| Formula | Space group | Case | Functional | Remark | Result |
|---|---|---|---|---|---|
| Ba2LaTaO6 | No. 148 | - | PBEsol | - | volume 15.9 Å³/atom |
| InPO3 | No. 160 | - | LDA | doubtful: it includes the strain energy of another functional's geometry | ΔEf -1.84 eV atom⁻¹ |
| Zr2Rh4AlPb | No. 166 | - | PET-OMAD-S (machine-learned potential) | without LO-TO splitting | highest phonon wavenumber at q = 0 (without LO–TO splitting) 330 cm-1 |
| Zr2FeBiTe2 | P-4m2 | -1.5% biaxial strain in the (001) plane | PBEsol | - | lattice parameter a 3.879 angstrom; cell parameter along the c axis 8.698 angstrom; calculated density 8.911 g/cm^3; mean nearest-neighbor separation 2.867 angstrom; distance from tellurium to the closest atom in its first coordination shell 2.929 angstrom; largest Te–ligand distance in the first coordination shell 3.152 angstrom |
| Zn3SiO5 | No. 129 | (001) biaxial strain, ε = -0.5% | PET-OMAD-S (machine-learned potential) | - | volume 10.5 Å³/atom |
| ordered In0.25Ga0.5Al0.25Sb | No. 160 | - | PBEsol | - | lowest Γ-point phonon frequency excluding acoustic modes (imaginary reported as negative) 29.70 cm-1 |
| CdMnS2 | No. 12 | (001) biaxial strain, ε = +1% | PBE | - | lattice parameter a 6.591 angstrom; unit-cell parameter b 3.788 angstrom; cell parameter along the c axis 6.227 angstrom; calculated density 4.944 g/cm^3; mean nearest-neighbor separation 2.648 angstrom; distance from cadmium to the closest atom in its first coordination shell 2.759 angstrom |
| Co2PtAl | No. 47 | - | PBEsol | - | total magnetic moment per atom 0.61 μB per atom |
| AlB3N4 | No. 25 | at 2 GPa | rev-vdW-DF2 | - | lattice parameter a 2.640 angstrom; unit-cell parameter b 6.089 angstrom; cell parameter along the c axis 4.711 angstrom; calculated density 2.531 g/cm^3; mean nearest-neighbor separation 1.500 angstrom; distance from nitrogen to the closest atom in its first coordination shell 1.366 angstrom |
| TaNbTiN3 | No. 187 | ε_[11-20] = -1%, uniaxial | PBE | - | electronic density of states near the Fermi level (within about 0.4 eV) 0.357 states/eV per atom; strain energy per atom 1.700 meV per atom; σ (uniaxial, tension positive) -5.176 GPa |
| Ge2PBr | - | sheet, -2.4% biaxial strain in its plane | PBE | - | E_vac − E_VBM 5.35 eV |
| Cs4MnAs2Cl12 | No. 166 | ε_[1-100] = +0.75%, uniaxial | PBEsol | - | volume 28.7 Å³/atom |